Simulation summary

1T-vanadium disulfide, substitutional Pb on the vanadium site, 1 in 9 by r²SCAN → near-Fermi-level density of states (DOS, window half-width ≈ 0.4 eV) 0.445 states/eV per atom, spin polarization near EF 72.93 %, total spin moment per cell 7.887 μB, maximum spin magnetic moment on a single atom 1.358 μB
HfRu2FeC (P4/mmm), neutral Fe vacancy, 30-atom cell by HSE06 → near-Fermi-level density of states (DOS, window half-width ≈ 0.4 eV) 0.258 states/eV per atom, spin polarization near EF -26.09 %, total spin moment per cell 11.54 μB, maximum spin magnetic moment on a single atom 2.826 μB
theta-CuGa2, substitutional Ni on the Cu site, 1 in 8 by r²SCAN → near-Fermi-level density of states (DOS, window half-width ≈ 0.4 eV) 0.255 states/eV per atom
Hf3Zr3NbN8 (R-3m), neutral Zr vacancy, 30-atom cell by PBEsol → near-Fermi-level density of states (DOS, window half-width ≈ 0.4 eV) 0.219 states/eV per atom
L11 PtCu (R-3m), Pb substituting for Cu, 1 in 16 by r²SCAN → near-Fermi-level density of states (DOS, window half-width ≈ 0.4 eV) 0.474 states/eV per atom
LaAl2Si2 (P-3m1), neutral Al-on-Si antisite, 45-atom cell by MS1 → near-Fermi-level density of states (DOS, window half-width ≈ 0.4 eV) 0.319 states/eV per atom
Pt2Ni3B2 (C2/m), neutral Ni vacancy (4-fold site), 35-atom cell by vdW-DF2 → near-Fermi-level density of states (DOS, window half-width ≈ 0.4 eV) 0.561 states/eV per atom
Pt3Cu (C2/m) by HSEsol → near-Fermi-level density of states (DOS, window half-width ≈ 0.4 eV) 0.714 states/eV per atom
HfCo3Al2 (P-3m1), neutral antisite Hf on the Al sublattice (next to 3 Al, 8 Co and 3 Hf), 36-atom cell by HSE06 → near-Fermi-level density of states (DOS, window half-width ≈ 0.4 eV) 0.341 states/eV per atom, spin polarization near EF 8.34 %, total spin moment per cell 9.86 μB, maximum spin magnetic moment on a single atom 1.153 μB
Ir3RhIn4 (I4/mmm), neutral antisite Rh on the In sublattice, 32-atom cell by r2SCAN+SOC → near-Fermi-level density of states (DOS, window half-width ≈ 0.4 eV) 0.499 states/eV per atom
UCrC2 (Pnma), substitutional Si on the C site (6-fold site), 1 in 16 by r2SCAN+rVV10 → near-Fermi-level density of states (DOS, window half-width ≈ 0.4 eV) 0.939 states/eV per atom
Ca2Ir5B4 (Fmmm) by PBEsol → near-Fermi-level density of states (DOS, window half-width ≈ 0.4 eV) 0.340 states/eV per atom